r²SCAN predicts that an isolated 0.76 nm thick (110) slab of Cu [Fm-3m, no. 225] (6 atomic layers, with 5.5 O atoms/nm² adsorbed in an ordered layer on the top face, 300 K, current along [1-10], by projection on atomic spheres) has a share of the ballistic conductance (on the adsorbed O) of 8.0 %, a share of the ballistic conductance (layer 1 from the top) of 16.1 %, a share of the ballistic conductance (layer 2 from the top) of 14.4 %, a share of the ballistic conductance (layer 3 from the top) of 15.0 %, a share of the ballistic conductance (layer 4 from the top) of 15.5 % and a share of the ballistic conductance (layer 5 from the top) of 16.0 %.

PBE0-D3(BJ)/SMD//B3LYP-D4 gives Si–Si bond rupture in aqueous medium with HCl as the etching species (silicon represented by the cluster Si(SiH3)F2–SiH3) (3 further explicit waters, etchant at 1 mol/L, its parts already together, an alternative to the lowest path found, associative path) (remark: this method missed its lab check; rough, as a constrained structure stands in for a saddle) a Gibbs energy barrier at 25 °C (largest rise from the reactants or any minimum reached first) of 124.8 kJ/mol.

RPBE on r2SCAN+rVV10 geometries gives one Mg atom on free-standing graphene with a single C vacancy (remark: the same calculation in r2SCAN+rVV10 missed its lab check) a binding energy (at its deepest site, against the free atom, positive if bound) of 1.23 eV, an energy relative to the free atom (at the transition state for passing through) of 1.48 eV, an energy relative to an adatom on the pristine sheet (at its deepest site) of -1.28 eV and an energy relative to an adatom on the pristine sheet (at the transition state for passing through) of 1.42 eV.

ωB97M-V//ωB97X-D3(BJ) predicts that gaseous CF3SO3H (name: trifluoromethanesulfonic acid) has a O 2p share of the orbital emptied by vertical ionization of 66 %, a F 2p share of the orbital emptied by vertical ionization of 15 %, a C 2p share of the orbital emptied by vertical ionization of 8 %, a C 2s share of the orbital emptied by vertical ionization of 5 %, a share of the orbital emptied by vertical ionization that lies outside the free atoms' occupied shells of 5 % and a root-mean-square radius of the orbital emptied by vertical ionization of 1.8 Å.